Al3InGa2N6 (P1) was studied in PBE, where its mean electronic relative permittivity equals 5.492 and its long-wavelength refractive index (mean over directions) equals 2.344.
Within PBEsol, Al2GaBAs4 (#111) (remark: doubtful) is found to have a mean electronic relative permittivity of 12.20 and a long-wavelength refractive index (mean over directions) of 3.493.
K3AgSe2O8 (#164) was studied in PBE, where its mean electronic relative permittivity equals 3.022, its long-wavelength refractive index (mean over directions) equals 1.738 and its birefringence (extraordinary less ordinary index) equals -0.017.
Within PBEsol, TiSi2O6 (#21) is found to have a mean electronic relative permittivity of 2.766 and a long-wavelength refractive index (mean over directions) of 1.663.